When the O-decorated Σ5(001) twist GB in fcc-Rh (interstitial, 1.38 solute atoms per nm²) is calculated with PBEsol + Landauer transport (remark: the same calculation in r2SCAN missed its lab check on pure metals' clean boundaries; may not be converged), the specific resistance added to the clean boundary's is 0.001 fΩ m², the specific resistance is 0.422 fΩ m², the mean electron reflection probability is 50.0 % and the Landauer conductance per area is 1.183 ×10¹⁵ S/m².

We ran r2SCAN + Landauer transport on W_Co at the Σ3 (112)[1-10] STGB in fluorite-type CoSi2 (0.96 solute atoms per nm²) (remark: this method missed its lab check on pure metals' clean boundaries; may not be converged) and found that its specific resistance added to the clean boundary's is 0.37 fΩ m², its specific resistance is 2.08 fΩ m², its mean electron reflection probability is 62.8 % and its Landauer conductance per area is 0.3019 ×10¹⁵ S/m².

We ran r2SCAN + Landauer transport on Mn-for-Ni substitution at the Σ7 [-111] (321) symmetrical tilt GB of NiAl (CsCl prototype) (1.09 solute atoms per nm²) (remark: this method missed its lab check on pure metals' clean boundaries; what a magnetic solute adds depends strongly on the functional; may not be converged) and found that its specific resistance added to the clean boundary's is 0.060 fΩ m², its specific resistance is 0.799 fΩ m², its mean electron reflection probability is 45.5 % and its Landauer conductance per area is 0.5690 ×10¹⁵ S/m².

We ran r2SCAN + Landauer transport on the B-decorated Σ5(001) twist GB in fcc-Ir (interstitial, 1.35 solute atoms per nm²) (remark: this method missed its lab check on pure metals' clean boundaries; may not be converged) and found that its specific resistance added to the clean boundary's is 0.020 fΩ m², its specific resistance is 0.624 fΩ m², its mean electron reflection probability is 55.9 % and its Landauer conductance per area is 0.8950 ×10¹⁵ S/m².

We ran r2SCAN + Landauer transport on the C54 TiSi2 (131) twin boundary with Zn substituting for Si (2.74 solute atoms per nm², with a the shortest axis and c the longest) (remark: this method missed its lab check on pure metals' clean boundaries; may not be converged) and found that its specific resistance added to the clean boundary's is -0.19 fΩ m², its specific resistance is 1.75 fΩ m², its mean electron reflection probability is 52.2 % and its Landauer conductance per area is 0.2981 ×10¹⁵ S/m².

We ran LAK + Landauer transport on Cu at the Σ3 (112) coherent twin (symmetric tilt about [1-10]) in bcc W (substituting for W, 8.13 solute atoms per nm²) (remark: the same calculation in r2SCAN missed its lab check on pure metals' clean boundaries; the functionals differ widely on the added resistance; may not be converged) and found that its specific resistance added to the clean boundary's is 0.44 fΩ m², its specific resistance is 1.55 fΩ m², its mean electron reflection probability is 53.1 % and its Landauer conductance per area is 0.3434 ×10¹⁵ S/m².

When bcc Mo asymmetric Σ75 (3 -4 0)/(2 -11 10) GB, 52.2° misorientation, with interstitial F (site ranked 92 of 129 from the most stable by a learned potential, 0.67 solute atoms per nm²) is calculated with r2SCAN + Landauer transport (remark: this method missed its lab check on pure metals' clean boundaries), the specific resistance added to the clean boundary's is 0.076 fΩ m², the specific resistance is 1.02 fΩ m², the mean electron reflection probability (incident from the (3 -4 0) grain) is 54.9 %, the mean electron reflection probability (incident from the (2 -11 10) grain) is 54.2 % and the Landauer conductance per area is 0.5349 ×10¹⁵ S/m².

We ran PBEsol + Landauer transport on Sn substituting for Ni at the (011) twin boundary in MnP-type NiSi (3.01 solute atoms per nm²) (remark: the same calculation in r2SCAN missed its lab check on pure metals' clean boundaries; the solute changed the boundary's structure; may not be converged) and found that its specific resistance added to the clean boundary's is 0.39 fΩ m², its specific resistance is 2.17 fΩ m², its mean electron reflection probability is 55.3 % and its Landauer conductance per area is 0.2548 ×10¹⁵ S/m².

When Ru at the Σ19 (331)[1-10] symmetric tilt grain boundary in fcc Cu (substituting for Cu, 0.9 solute atoms per nm²) is calculated with r2SCAN + Landauer transport (remark: this method missed its lab check on pure metals' clean boundaries; may not be converged), the specific resistance added to the clean boundary's is 0.129 fΩ m², the specific resistance is 0.383 fΩ m², the mean electron reflection probability is 30.7 % and the Landauer conductance per area is 0.8014 ×10¹⁵ S/m².

We ran LAK + Landauer transport on Sn at a (20-21)[1-210] STGB in hcp Ru (substituting for Ru, 4.18 solute atoms per nm²) (remark: the same calculation in r2SCAN missed its lab check on pure metals' clean boundaries; may not be converged) and found that its specific resistance added to the clean boundary's is 0.326 fΩ m², its specific resistance is 0.792 fΩ m², its mean electron reflection probability is 54.4 % and its Landauer conductance per area is 0.6862 ×10¹⁵ S/m².

When Mn substituting for Sc at the Σ3 (112)[1-10] symmetric tilt grain boundary of L1₂ Al3Sc (1.22 solute atoms per nm²) is calculated with r2SCAN + Landauer transport (remark: this method missed its lab check on pure metals' clean boundaries; what a magnetic solute adds depends strongly on the functional; may not be converged), the specific resistance added to the clean boundary's is 0.14 fΩ m², the specific resistance is 1.92 fΩ m², the mean electron reflection probability is 51.9 % and the Landauer conductance per area is 0.2707 ×10¹⁵ S/m².

When hydrogen at a Σ3 (112)[1-10] symmetrical tilt grain boundary in face-centered cubic aluminum (interstitial, 2.56 solute atoms per nm²) is calculated with PBEsol + Landauer transport (remark: the same calculation in r2SCAN missed its lab check on pure metals' clean boundaries; may not be converged), the specific resistance added to the clean boundary's is 0.045 fΩ m², the specific resistance is 0.341 fΩ m², the mean electron reflection probability is 33.7 % and the Landauer conductance per area is 0.9905 ×10¹⁵ S/m².